- tetragonal RbMg$_2$AsSe (space group I-4m2, no. 119), -1.5% biaxial strain in the (001) plane: PET-OMAD-S+D3(BJ) (machine-learned potential) E(ε) − E(0) 3.405 meV per atom, average in-plane stress (tensile positive) -1.204 GPa
- tetragonal Sr$_2$TiRuO$_6$ (space group I4/m, no. 87), +2.4% biaxial strain in the (001) plane, other dimensions held: SevenNet-0 (machine-learned potential) E(ε) − E(0) 14.07 meV per atom, average in-plane stress (tensile positive) 7.213 GPa